DFT results

According to r2SCAN, a (110)-oriented surface of Fe4Ga in I4/m, no. 87 (top layer Fe, then Fe, Fe and Fe) has a work function φ of 3.92 eV.

According to r²SCAN+rVV10, a (110)-oriented surface of Ag3Hg2In3Te8 in P-4, no. 81 (top layer Ag2In2Te4, then AgHg2InTe4, from the bulk band edges) has an E_vac − E_CBM of 4.83 eV.